Simulation summary

| compound | space group | system | functional | result |
|---|---|---|---|---|
| C11H10N2O2S2 | P-1 | - | r2SCAN+rVV10 | elastic tensor component C45 3.6 GPa; elastic tensor component C46 -1.3 GPa; elastic tensor component C56 -3.1 GPa |
| Mg₄Y | I4/m | - | r2SCAN | L* 84; a* (CIELAB colour) -2; CIE 1976 b* coordinate 1; C*ab 2 |
| MnAg₃F₇ | Cm | - | r2SCAN+U shifted to the HSE06 gap | zero-frequency electronic refractive index 2.45; ion-clamped dielectric constant 6.01; birefringence Δn at long wavelengths 1.329; Δn at 589 nm 1.595; direct-transition absorption onset at α = 1 × 10⁴ cm⁻¹ 1.05 eV; calculated absorption onset relative to the band gap 0.04 eV |
| Hg₃AgCl₈ | P-1 | - | r2SCAN+rVV10 shifted to the HSE06 gap | calculated absorption onset relative to the band gap 0.05 eV; direct-transition absorption onset at α = 10 × 10⁴ cm⁻¹ 1.69 eV; linear absorption coefficient (direct transitions, 589 nm) 2.8 per μm; ideal solar cell efficiency for a 0.5 μm thick absorber with direct absorption only 22.2 % |
| UAuNaS₃ | Cmcm | - | HSE06 | calculated minimum direct band gap 2.46 eV |
| Ni₄Fe₃ | I4/mmm | - | r2SCAN | n(Fe 3d) per atom summed over filled states 6.6; DOS-weighted average of E − EF over occupied Fe 3d states -3.25 eV; n(Ni 3d) per atom summed over filled states 8.8; DOS-weighted average of E − EF over occupied Ni 3d states -2.22 eV |
| CuPu₂Si₂ | C2/m | - | r2SCAN | electronic DOS at the Fermi energy 0.69 per eV per atom |
| LaMg3Sn2 | C2/m | 119Sn Mössbauer spectrum | r2SCAN | average isomer shift relative to CaSnO₃ or SnO₂ 1.96 mm/s |